Mg₃ZnCd₆In₆ (P1, No. 1) by PET-OMat-S (machine-learned potential) (remark: doubtful: the cell and its end members may not have kept one structure) → mixing enthalpy with respect to Cm Mg₂Cd₃In₃ and Cm Zn₂Cd₃In₃ 3.551 meV atom⁻¹
MgZn3Cd6In6 (P1) by DFT (PBEsol) (remark: doubtful: the cell and its end members may not have kept one structure) → mixing enthalpy with respect to Cm Mg₂Cd₃In₃ and Cm Zn₂Cd₃In₃ 6.433 meV atom⁻¹